amorphous InGaZnO4 generated with a cooling rate of 3 K/ps, Zn atom (bonded to 4 O; 2.80 Å from the defect) at an O vacancy (charge +2; the missing O was bonded to 3 In; nearest metals In at 2.2 Å, In at 2.3 Å, In at 2.4 Å, Zn at 2.8 Å and Ga at 3.4 Å) | HSE06 on r2SCAN geometries (remark: such values missed their lab check; a learned potential made the glass; includes a lasting rearrangement of the glass) | ⁶⁷Zn NMR quadrupolar coupling parameter C_Q: 19.4 MHz